According to r2SCAN molecular dynamics, the recoil ejection of Hf from the surface of reconstructed bare monoclinic HfO₂(001), then sulfur-substituted (S for O, 8.5 per 100 Å²) (kick along the outward normal to the Hf atom, which has 2 Hf-O and 4 Hf-S bonds to the surface and lies 1.38 Å below the highest atom, 1.06 nm² cell at 0 K, one trajectory after a recoil of 14.1 eV, the departing fragment being the kicked atoms with any ligands that hung on them, less any that have broken away) (remark: may be off, as the trajectory didn't conserve energy well) has a sum of the atomic-sphere magnetic moments of the departing fragment at 14.71 fs of 0.00 Bohr magnetons, a sum of the atomic-sphere magnetic moments of the departing fragment at 27.79 fs of 0.00 Bohr magnetons, a sum of the atomic-sphere magnetic moments of the departing fragment at 45.26 fs of 0.00 Bohr magnetons, a sum of the atomic-sphere magnetic moments of the departing fragment at 63.25 fs of 0.00 Bohr magnetons, a sum of the atomic-sphere magnetic moments of the departing fragment at 81.25 fs of 0.00 Bohr magnetons and a sum of the atomic-sphere magnetic moments of the departing fragment at 102.25 fs of 0.00 Bohr magnetons.